First-principles data

Within SG4, Ga$_{4}$PdIr$_{2}$Ba (#166) (remark: doubtful) is found to have a density of states within about 0.4 eV of the Fermi level of 0.384 states/eV per atom.

The $\mathrm{Ba_{Sc}}$ defect in monoclinic wolframite scandium niobate (sublattice concentration 1/4) was studied in PBEsol, where its substitution energy equals 5.0 eV.

Within r2SCAN, a neutral Ge interstitial in GeSi4C2 (Cm) (42-atom cell) is found to have a largest shift of a host atom of 2.024 Å.

Within LDA, Pd$_{2}$Ni$_{2}$PtZr (#44) is found to have a volume of 14 Å³ per atom.

Within r2SCAN, a Mn$_{2}$CrSrF$_{8}$(010) slab (#65) (slab thickness = 11.1 Å) (remark: not the ground state) is found to have a surface energy of 0.4 J/m².

a RbGeF$_{2}$Cl(010) slab (#11) (slab thickness = 18.0 Å) was studied in HISS, where its computed band gap equals 5.1 eV.

The $\mathrm{V_{In}}^{×}$ defect (site 5 of 7) in ordered In$_{0.875}$Al$_{0.125}$P$_{0.125}$As$_{0.875}$ (#25) (supercell size: 32 atoms) was studied in PBEsol, where its mean outward shift of the defect site's first shell of neighbours equals -0.290 Å and its largest shift of a host atom equals 0.321 Å.

a GaZnMg(010) slab (#12) (slab thickness = 8.5 Å) was studied in r2SCAN, where its mean distance to the nearest neighbour equals 2.662 Å, its distance between the film's outermost nuclei equals 6.842 Å and its shortest distance between two atoms equals 2.519 Å.

Pd$_{9}$Nb$_{2}$Sb (#123) was studied in r2SCAN, where its lattice constant a equals 3.957 Å and its lattice constant c equals 12.04 Å.

The $\mathrm{P_{N}}$ defect (4-fold site) in Hf$_{2}$SrN$_{3}$ (#12) (sublattice concentration 1/15) was studied in SG4 (remark: doubtful: it includes the strain energy of another functional's geometry), where its substitution energy equals 2.8 eV.

Within PET-OMat-S (machine-learned potential), the (0001) surface of Fe6Ga (R-3m) (11.4 Å film) is found to have a surface energy of 2.9 J/m².

Ta substituting for Ti (site 2 of 3) in Ti5In6 (C2/m) (1 in 15) was studied in HSE06, where its density of states within about 0.4 eV of the Fermi level equals 0.478 states/eV per atom.

Al substituting for Ga (site 2 of 4) in In4Ga4SeTe7 (Pm) (1 in 8) was studied in rVV10, where its substitution energy equals -0.1 eV.

Within r2SCAN, the $\mathrm{P_{i}}^{×}$ defect in PdPS (palladium phosphide sulfide) (#198) (supercell size: 24 atoms) is found to have a density of states within about 0.4 eV of the Fermi level of 0.406 states/eV per atom.

Within MACE-MPA-0 (machine-learned potential), Ga$_{3}$Zn$_{6}$Au$_{3}$SrBa$_{2}$ (#42) is found to have an elastic Debye temperature of 181.2 K.

Within vdW-DF3-opt1, Pt substituting for Pd (site 1 of 4) in MoPd9Ag2 (P4/mmm) (1 in 18) is found to have a density of states within about 0.4 eV of the Fermi level of 1.010 states/eV per atom.

Within v2-sregTM, a (100) surface slab of AlMo (thickness ≈ 8 Å) is found to have a density of states within about 0.2 eV of the Fermi level of 0.872 states/eV per atom.

Within optB88-vdW, the $\mathrm{Ru_{Y}}$ defect (site 1 of 2) in cubic yttrium oxide (sublattice concentration 1/16) (remark: doubtful: it includes the strain energy of another functional's geometry) is found to have a substitution energy of 8.5 eV.

CaSrNH (#74) was studied in PBEsol, where its elastic Debye temperature equals 426.5 K and its highest zone-centre vibration of the computed cell equals 854.1 cm⁻¹.

Within PBEsol, TiInCu$_{3}$Se$_{4}$ (#215) (remark: doubtful: the cell is unstable against strain in DFT) is found to have an elastic constant C11 of 70.01 GPa, an elastic constant C12 of 37.77 GPa and an elastic constant C44 of -7.75 GPa.

The $\mathrm{F_{i}}^{×}$ defect in Ga$_{6}$AsSb$_{5}$ (#5) (36-atom simulation cell, with respect to the elemental phases) was studied in BEEF-vdW (remark: doubtful: it includes the strain energy of another functional's geometry), where its defect formation energy equals -2.0 eV.

A 2D slab of TiHf$_{2}$Te$_{6}$ (#148) (2 layers thick) was studied in HISS, where its computed band gap equals 0.0 eV.

Within PBEsol, a CrIn$_{2}$TeO$_{8}$(010) slab (#65) (slab thickness = 6.9 Å) is found to have a net moment of 0.2 μB per atom.

The (001) surface of V10Mo (C2/m) (11.2 Å film) was studied in r2SCAN, where its surface energy equals 3.1 J/m².